First-principles data

compound; symmetry; case; experimental value; functional; remark; result
MoNiAg2Al6; Amm2; -1% uniaxial strain along [100]; -; GGA-PBEsol; -; "density of states N(E) averaged over approximately E_F ± 0.2 eV 0.337 states/eV per atom; energy relative to the unstrained structure 0.464 meV per atom; uniaxial stress (+ tensile, − compressive) -1.177 GPa"
Pb₆SSe₄Te; P3m1; -; -; PET-OMat-S (machine-learned potential); -; volume per atom 30 Å^3/atom
MoV₅; P-3m1; -; -; HSE; doubtful: it relaxed to a cell whose proportions differ from the given one's by over 8%; calculated band gap 0.0 eV
CoCu₄Ni₃; R3m; -; -; EAM (force field); -; "C44 59.23 GPa; polycrystalline Poisson's ratio ν (Hill average) 0.289; longitudinal sound speed in the polycrystalline material 5.117 km s⁻¹; polycrystalline transverse sound velocity 2.789 km s⁻¹; elastic Debye temperature θ_D 412.0 K"
AgC₆F₅ ((pentafluorophenyl)silver(I)); Cmcm; -; -; r²SCAN+D3(BJ); -; hole effective mass m_h* harmonically averaged over directions 0.961 m_e
Mg2HgZnS4; I-42m; +2.25% shear strain between [100] and [001]; -; PET-OMat-S+D3(BJ) (machine-learned potential); -; "energy relative to the unstrained structure 0.986 meV per atom; shear stress τ 0.634 GPa"
PtSnTe₄; C2/m; -; -; rev-vdW-DF2; -; heat of formation -0.2 eV atom⁻¹
NbTe2; P63/mmc; +2% biaxial strain in the (0001) plane; -; r²SCAN+D3(BJ); -; strain perpendicular to the (0001) plane -1.397 %
GeSn₄Te₅; R-3m; -; -; PET-OMat-S (machine-learned potential); -; "shear modulus (VRH average) 21.68 GPa; Hill Young's modulus E_H 55.01 GPa; C11 66.25 GPa; C12 18.21 GPa; C13 33.03 GPa; C33 56.31 GPa"
Cl₄CsH₂Rb; I422; -; -; BEEF-vdW; doubtful: it includes the strain energy of another functional's geometry; heat of formation -1.4 eV atom⁻¹
Co₂InNb₂; P4/mbm; -; -; GAM; without LO-TO splitting; highest phonon wavenumber at q = 0 (without LO–TO splitting) 291 cm⁻¹
SrSe2; Pnma; -; -; GGA-PBEsol; -; "calculated density 4.791 g cm⁻³; lattice parameter along the a axis 11.61 Å; b lattice parameter 5.717 Å"
CdMgO₆Sn₂; R3; -; -; DD-RSH-CAM; -; calculated band gap 4.7 eV
Ga₂In₂STe₅; Cm; -; -; HSE; -; volume per atom 33 Å^3/atom
Kr; Fm-3m; at 2 GPa; Kr (solid) at ambient pressure: band gap 11.6 eV (ionization to conduction band bottom); rVV10; -; calculated band gap 6.9 eV
GeSc₆Se₂Te₃; C2/m; -; -; r²SCAN; -; volume per atom 23 Å^3/atom